{"formula": "Sr2AgIn3", "sg": "Cm, no. 8", "xc": "MACE-MPA-0 (machine-learned potential)", "formation energy [eV/atom]": -0.4}
{"formula": "WFe2Ni", "sg": "I4/mmm, no. 139", "xc": "DFT (LDA)", "remark": "doubtful: it includes the strain energy of another functional's geometry", "formation energy [eV/atom]": 0.0}
{"formula": "NaScTiPbO6", "sg": "R3, no. 146", "xc": "DFT (LDA)", "formation energy [eV/atom]": -2.6}
{"formula": "Cs2SnGeF2Br4", "sg": "Pm, no. 6", "xc": "DFT-PBEsol", "formation energy [eV/atom]": -1.7}
{"formula": "Sr2Lu2AgAuS6", "sg": "Amm2, no. 38", "xc": "MS0", "formation energy [eV/atom]": -1.6}
{"formula": "Y2NiZnC", "sg": "P4/mmm, no. 123", "xc": "MACE-MPA-0 (machine-learned potential)", "formation energy [eV/atom]": -0.4}
{"formula": "Ti3NbAl2C2", "sg": "P3m1, no. 156", "xc": "DFT-PBEsol", "formation energy [eV/atom]": -0.7}
{"formula": "PdInSb", "sg": "P3m1", "xc": "DFT-HSE06", "remark": "doubtful: it includes the strain energy of another functional's geometry", "formation energy [eV/atom]": -0.3}